Computed values

## Nb4 Zr1 [C2/m]
r²SCAN results
frequency of the lowest Γ-point optical mode (negative values denote imaginary frequencies): 44.08 cm^-1

## Ag1 Ni2 Zn1 [P4/mmm], at 6 GPa
r²SCAN results
frequency of the lowest Γ-point optical mode (negative values denote imaginary frequencies): 142.2 cm^-1

## α-selenium dioxide
CHGNet 0.3.0+D3(BJ) (machine-learned potential) results
frequency of the lowest Γ-point optical mode (negative values denote imaginary frequencies): -75.38 cm^-1

## Ga1 In1 Li2 Se2 Te2 [C2]
GGA-PBEsol results
frequency of the lowest Γ-point optical mode (negative values denote imaginary frequencies): 51.15 cm^-1

## Al2 Ga1 Sb3 [I-4m2], at 1.5 GPa
GGA-PBEsol results
frequency of the lowest Γ-point optical mode (negative values denote imaginary frequencies): 52.70 cm^-1
average κL at 300 K: 30.04 W/(m K)
κph(300 K) perpendicular to the c axis: 31.28 W/(m K)
mean κ_lat of the monoisotopic crystal at T = 300 K: 30.71 W/(m K)

## Al3 Pd1 Sr1 [I4mm], +1.12% shear strain between [001] and [110]
GGA-PBEsol results
frequency of the lowest Γ-point optical mode (negative values denote imaginary frequencies): 102.8 cm^-1

## L21 NbFe2Al, +2% biaxial strain in the (110) plane
GGA-PBEsol results
frequency of the lowest Γ-point optical mode (negative values denote imaginary frequencies): 218.6 cm^-1

## As1 S1 Se2 Zn1 [P-1]
MACE-MPA-0+D3(BJ) (machine-learned potential) results
frequency of the lowest Γ-point optical mode (negative values denote imaginary frequencies): 49.65 cm^-1

## Cu3 Pt1 Rh2 [Amm2]
PET-MAD-S 1.6 (machine-learned potential) results
frequency of the lowest Γ-point optical mode (negative values denote imaginary frequencies): 110.4 cm^-1

## Au1 Nb1 Pd1 [Cmme]
r²SCAN results
frequency of the lowest Γ-point optical mode (negative values denote imaginary frequencies): 51.03 cm^-1

## ordered Sr0.25Ca0.75Ge [Cm], -2% uniaxial strain along [100]
PET-OMAD-S (machine-learned potential) results
frequency of the lowest Γ-point optical mode (negative values denote imaginary frequencies): 85.75 cm^-1

## Mg2ZnCo2O5 [Imm2]
MACE-MPA-0 (machine-learned potential) results
frequency of the lowest Γ-point optical mode (negative values denote imaginary frequencies): 91.84 cm^-1